{"compound": "bare In0.5Ga0.5As(110)", "system": "surface In atom (bonded to 2 As, and to F and Cl of the adsorbate; 0.7 Å below the adsorbate-free surface's top heavy atom) beside reacted ClF3 (split into Cl (on As and In), F (on Ga), F (on In) and F (on Ga and In)), coverage 0.69 per nm²", "method": "HSE06 ΔSCF on r2SCAN+rVV10 geometries", "remark": "its lab check passed, but had no case like this; the alloy is an ordered stand-in; its calibration, in a metal, may not carry over; other products may be lower", "EB(In 3d5/2) (adsorbate-free surface E_vac = 0, calibrated to one experimental line) [eV]": 449.63}
{"compound": "clean Ge(100)-p(2×2) with buckled dimers", "system": "In atom (in C2H6In; bonded to 2 C, and to 2 Ge of the surface) of the adsorbed product of the step InMe3 → InMe2* + Me*, adsorbed at an areal density of 0.78/nm²", "method": "r2SCAN ΔSCF on r2SCAN+rVV10 geometries", "remark": "its lab check passed, but had no case like this; its calibration, in a metal, may not carry over; the product may have lower forms", "EB(In 3d5/2) (adsorbate-free surface E_vac = 0, calibrated to one experimental line) [eV]": 448.60}
{"compound": "pristine GaN(10-10)", "system": "In atom (bonded to 3 C, and to N of the surface) of intact adsorbed InMe3, adsorbed at an areal density of 1.01/nm²", "method": "HSE06 ΔSCF on r2SCAN+rVV10 geometries", "remark": "its lab check passed, but had no case like this; its calibration, in a metal, may not carry over; at best metastable, as a reacted form is lower", "EB(In 3d5/2) (adsorbate-free surface E_vac = 0, calibrated to one experimental line) [eV]": 448.60}
{"compound": "NH-terminated TiN(111) (1 ML of NH on the sites of the next N layer)", "system": "In atom (in C2H6In; bonded to 2 C, and to 2 N of the surface) of the adsorbed product of the step N-H* + InMe3 → N-InMe2* + CH4, adsorbed at an areal density of 1.08/nm²", "method": "RPBE ΔSCF on r2SCAN+rVV10 geometries", "remark": "its lab check passed, but had no case like this; an idealized termination; its calibration, in a metal, may not carry over; the product may have lower forms; the hole is probably overscreened in this small cell", "EB(In 3d5/2) (EF = 0, calibrated to one experimental line) [eV]": 444.63}
{"compound": "Si(111)-2×2 with adatoms plus rest atoms, clean", "system": "In atom (in CH3In; bonded to C, and to 2 Si of the surface) of reacted InMe3 (split into CH3In (on Si) and 2 × CH3 (on Si)), adsorbed at an areal density of 0.65/nm²", "method": "HSE06 ΔSCF on r2SCAN+rVV10 geometries", "remark": "its lab check passed, but had no case like this; the real surface's full reconstruction is left out; its calibration, in a metal, may not carry over; other products may be lower", "EB(In 3d5/2) (adsorbate-free surface E_vac = 0, calibrated to one experimental line) [eV]": 448.58}
{"compound": "hydroxylated bixbyite In2O3(111), with 3.4 bridging OH per nm²", "system": "In atom (in C2H6InO3; bonded to 2 C, and to 2 O of the surface) of the adsorbed product of the step O-InMe2* + O3 → O-InMe(CH2-OOOH)* (earlier: InMe3 binds at O-H and loses Me as CH4), coverage 0.56 per nm²", "method": "HSE06 ΔSCF on r2SCAN+rVV10 geometries", "remark": "its lab check passed, but had no case like this; its calibration, in a metal, may not carry over; the product may have lower forms", "EB(In 3d5/2) (adsorbate-free surface E_vac = 0, calibrated to one experimental line) [eV]": 449.26}